When InN (P63mc) with Te on 1.39% of the N sites (4.5×10²⁰ cm⁻³) (periodic array of neutral dopants, at the undoped r2SCAN lattice, no spin-orbit coupling) is calculated with r2SCAN meta-GGA (remark: the same calculation in HSE06 missed its lab check), the c-axis optical effective mass of the undoped host at the same electron density in the rigid-band approximation is 0.314 m0 and the m_opt,⊥c (undoped host, RBA, matched electron concentration) is 0.344 m0. We ran LAK on r2SCAN geometries on Tl-doped ZnO (P63mc, 6.25% of Zn sites substituted, 2.6×10²¹ cm⁻³) (regularly spaced neutral dopants, constrained to the pristine r2SCAN cell, no SO coupling) (remark: the same calculation in HSE06 missed its lab check) and found that its c-axis optical effective mass of the undoped host at the same electron density in the rigid-band approximation is 0.567 m0 and its m_opt,⊥c (undoped host, RBA, matched electron concentration) is 0.586 m0. We ran LAK on r2SCAN+rVV10 geometries on 2H-phase MoSe2 (P63/mmc) with 4.17% Zr-for-Mo substitution (dopant concentration 6.7×10²⁰ cm⁻³) (layered bulk, periodic dopants (q = 0), undoped r2SCAN+rVV10 cell, w/o SOC) (remark: the same calculation in HSE06 missed its lab check) and found that its rigid-band c-axis hole optical mass of the dopant-free host at the same carrier concentration is 1.30 m0 and its conductivity effective mass perpendicular to c for the undoped host with rigid bands at the same hole concentration is 0.884 m0. When Sn-doped α-Ga2O3 (R-3c) with 3.12% of the Ga sites substituted (1.3×10²¹ cm⁻³) (regularly spaced neutral dopants, constrained to the pristine r2SCAN cell, no SO coupling) is calculated with r2SCAN meta-GGA (remark: the same calculation in HSE06 missed its lab check), the c-axis optical effective mass of the undoped host at the same electron density in the rigid-band approximation is 0.454 m0 and the m_opt,⊥c (undoped host, RBA, matched electron concentration) is 0.431 m0. When Hf-doped α-Ga2O3 (R-3c) with 3.12% of the Ga sites substituted (1.3×10²¹ cm⁻³) (regularly spaced neutral dopants, constrained to the pristine r2SCAN cell, no SO coupling) is calculated with LAK on r2SCAN geometries (remark: the same calculation in HSE06 missed its lab check), the c-axis optical effective mass of the undoped host at the same electron density in the rigid-band approximation is 0.455 m0 and the m_opt,⊥c (undoped host, RBA, matched electron concentration) is 0.430 m0. We ran LAK on r2SCAN geometries on Si3Ge (P-4m2) with Sb on 0.521% of the Si sites (1.9×10²⁰ cm⁻³) (ordered alloy, periodic array of neutral dopants, site beside 2 Si and 2 Ge, at the undoped r2SCAN lattice, site symmetry mm2, no spin-orbit coupling) (remark: the same calculation in HSE06 missed its lab check; another form is close in energy, and other methods may prefer it) and found that its c-axis optical effective mass of the undoped host at the same electron density in the rigid-band approximation is 0.315 m0 and its m_opt,⊥c (undoped host, RBA, matched electron concentration) is 0.557 m0. When Zn2SnO4 (P4122) doped with H on 1.56% of the O sites (7.7×10²⁰ cm⁻³) (q = 0 dopants repeated periodically, site bonded to 3 Zn and 1 Sn, r2SCAN lattice constants of the undoped host, site point group 1, spin-orbit omitted) is calculated with LAK on r2SCAN geometries (remark: the same calculation in HSE06 missed its lab check), the c-axis optical effective mass of the undoped host at the same electron density in the rigid-band approximation is 0.403 m0 and the m_opt,⊥c (undoped host, RBA, matched electron concentration) is 0.398 m0. We ran TASK on r2SCAN geometries on InAlP2 (P-4m2) with Si replacing 6.25% of the P atoms, i.e. 1.4×10²¹ Si atoms per cm³ (ordered alloy, periodically repeated neutral dopants, lattice constants fixed at the undoped r2SCAN values, no SOC) (remark: the same calculation in HSE06 missed its lab check) and found that its rigid-band c-axis hole optical mass of the dopant-free host at the same carrier concentration is 0.706 m0 and its conductivity effective mass perpendicular to c for the undoped host with rigid bands at the same hole concentration is 0.662 m0. We ran r2SCAN meta-GGA on Y-substituted ZnO (P63mc, Zn-site dopant fraction 1.39%, dopant density 5.9×10²⁰ cm⁻³) (regularly spaced neutral dopants, constrained to the pristine r2SCAN cell, no SO coupling) (remark: the same calculation in HSE06 missed its lab check) and found that its c-axis optical effective mass of the undoped host at the same electron density in the rigid-band approximation is 0.385 m0 and its m_opt,⊥c (undoped host, RBA, matched electron concentration) is 0.401 m0. We ran LAK on r2SCAN geometries on InGaZnO4 (R3m) with F on 1% of the O sites (4.9×10²⁰ cm⁻³) (crystal with Ga and Zn in separate layers, periodic array of neutral dopants, site beside 1 Ga and 3 Zn, at the undoped r2SCAN lattice, site symmetry 3m, no spin-orbit coupling) (remark: the same calculation in HSE06 missed its lab check; another form is close in energy, and other methods may prefer it) and found that its c-axis optical effective mass of the undoped host at the same electron density in the rigid-band approximation is 0.361 m0 and its m_opt,⊥c (undoped host, RBA, matched electron concentration) is 0.358 m0. We ran HSE06 on r2SCAN geometries on Zn2SnO4 (P4122) with 6.25% of the Zn sites occupied by W (1.5×10²¹ cm⁻³) (ordered array of neutral impurities, 6 nearest-neighbor O, pure host's r2SCAN lattice, local symmetry 2, spin-orbit coupling neglected) (remark: this method missed its lab check) and found that its c-axis optical effective mass of the undoped host at the same electron density in the rigid-band approximation is 0.449 m0 and its m_opt,⊥c (undoped host, RBA, matched electron concentration) is 0.457 m0. When 2H-MoS2 (P63/mmc) with Sb on 2.08% of the S sites (7.7×10²⁰ cm⁻³) (bulk layered crystal, periodic array of neutral dopants, at the undoped r2SCAN+rVV10 lattice, no spin-orbit coupling) is calculated with r2SCAN on r2SCAN+rVV10 geometries (remark: the same calculation in HSE06 missed its lab check), the rigid-band c-axis hole optical mass of the dopant-free host at the same carrier concentration is 1.07 m0 and the conductivity effective mass perpendicular to c for the undoped host with rigid bands at the same hole concentration is 0.781 m0. We ran r2SCAN meta-GGA on Mo-doped ZnO (P63mc, 6.25% of Zn sites substituted, 2.6×10²¹ cm⁻³) (periodic neutral doping, host r2SCAN lattice, single mirror plane at the site, without spin-orbit coupling) (remark: the same calculation in HSE06 missed its lab check; another form is close in energy, and other methods may prefer it) and found that its c-axis optical effective mass of the undoped host at the same electron density in the rigid-band approximation is 0.570 m0 and its m_opt,⊥c (undoped host, RBA, matched electron concentration) is 0.592 m0. When InAlP2, P-4m2 phase, with 3.12% of P replaced by Te (6.8 × 10^20 cm^-3) (ordered alloy, periodically repeated neutral dopants, lattice constants fixed at the undoped r2SCAN values, no SOC) is calculated with HSE06 on r2SCAN geometries (remark: this method missed its lab check), the c-axis optical effective mass of the undoped host at the same electron density in the rigid-band approximation is 0.353 m0 and the m_opt,⊥c (undoped host, RBA, matched electron concentration) is 0.482 m0. When substitutionally I-doped w-CdSe (P6₃mc), I_Se at 2.78% site fraction of the Se sublattice, 4.9×10²⁰ cm⁻³ (periodically arranged neutral impurities, cell dimensions from r2SCAN+rVV10 for the undoped crystal, no spin-orbit interaction) is calculated with TASK on r2SCAN geometries (remark: the same calculation in HSE06 missed its lab check), the c-axis optical effective mass of the undoped host at the same electron density in the rigid-band approximation is 0.311 m0 and the m_opt,⊥c (undoped host, RBA, matched electron concentration) is 0.357 m0. We ran HSE06 on r2SCAN geometries on Zn2SnO4 (P4122) with Mo on 6.25% of the Zn sites (1.5×10²¹ cm⁻³) (periodic array of neutral dopants, site beside 6 O, at the undoped r2SCAN lattice, no spin-orbit coupling) (remark: this method missed its lab check) and found that its c-axis optical effective mass of the undoped host at the same electron density in the rigid-band approximation is 0.449 m0 and its m_opt,⊥c (undoped host, RBA, matched electron concentration) is 0.457 m0. When Zn2SnO4 (P4122) with 6.25% of the Zn sites occupied by Hf (1.5×10²¹ cm⁻³) (ordered array of neutral impurities, 6 nearest-neighbor O, pure host's r2SCAN lattice, local symmetry 2, spin-orbit coupling neglected) is calculated with LAK on r2SCAN geometries (remark: the same calculation in HSE06 missed its lab check; another form is close in energy, and other methods may prefer it), the c-axis optical effective mass of the undoped host at the same electron density in the rigid-band approximation is 0.566 m0 and the m_opt,⊥c (undoped host, RBA, matched electron concentration) is 0.579 m0. When α-Ga2O3:Sn (R-3c) with 1.56% of Ga replaced by Sn (6.5 × 10^20 cm^-3) (regularly spaced neutral dopants, constrained to the pristine r2SCAN cell, no SO coupling) is calculated with r2SCAN meta-GGA (remark: the same calculation in HSE06 missed its lab check), the c-axis optical effective mass of the undoped host at the same electron density in the rigid-band approximation is 0.385 m0 and the m_opt,⊥c (undoped host, RBA, matched electron concentration) is 0.368 m0. When 2H-MoS2 (P63/mmc) with Nb on 3.12% of the Mo sites (5.8×10²⁰ cm⁻³) (bulk layered crystal, periodic array of neutral dopants, at the undoped r2SCAN+rVV10 lattice, no spin-orbit coupling) is calculated with TASK on r2SCAN+rVV10 geometries (remark: the same calculation in HSE06 missed its lab check), the rigid-band c-axis hole optical mass of the dopant-free host at the same carrier concentration is 1.05 m0 and the conductivity effective mass perpendicular to c for the undoped host with rigid bands at the same hole concentration is 0.727 m0. We ran LAK on r2SCAN geometries on Si-doped InN (P63mc, 6.25% of In sites substituted, 2.0×10²¹ cm⁻³) (regularly spaced neutral dopants, constrained to the pristine r2SCAN cell, no SO coupling) (remark: the same calculation in HSE06 missed its lab check) and found that its c-axis optical effective mass of the undoped host at the same electron density in the rigid-band approximation is 0.532 m0 and its m_opt,⊥c (undoped host, RBA, matched electron concentration) is 0.569 m0. When Cd-substituted GaAlAs2 (P-4m2, 12.5% of the Ga sublattice, dopant concentration 1.4×10²¹ cm⁻³) (ordered alloy, periodically repeated neutral dopants, lattice constants fixed at the undoped r2SCAN values, no SOC) is calculated with LAK on r2SCAN geometries (remark: the same calculation in HSE06 missed its lab check), the rigid-band c-axis hole optical mass of the dopant-free host at the same carrier concentration is 0.527 m0 and the conductivity effective mass perpendicular to c for the undoped host with rigid bands at the same hole concentration is 0.525 m0. When Cl_O-doped TiO2 anatase (I41/amd) at 3.12% O-site occupancy (1.8×10^21 cm^-3) (periodic neutral doping, host r2SCAN lattice, single mirror plane at the site, without spin-orbit coupling) is calculated with r2SCAN meta-GGA (remark: the same calculation in HSE06 missed its lab check), the c-axis optical effective mass of the undoped host at the same electron density in the rigid-band approximation is 13.7 m0 and the m_opt,⊥c (undoped host, RBA, matched electron concentration) is 0.760 m0. We ran TASK on r2SCAN+rVV10 geometries on 2H-phase MoTe2 (P63/mmc) with 1.56% As-for-Te substitution (dopant concentration 4.1×10²⁰ cm⁻³) (layered bulk, periodic dopants (q = 0), undoped r2SCAN+rVV10 cell, w/o SOC) (remark: the same calculation in HSE06 missed its lab check) and found that its rigid-band c-axis hole optical mass of the dopant-free host at the same carrier concentration is 1.79 m0 and its conductivity effective mass perpendicular to c for the undoped host with rigid bands at the same hole concentration is 0.926 m0.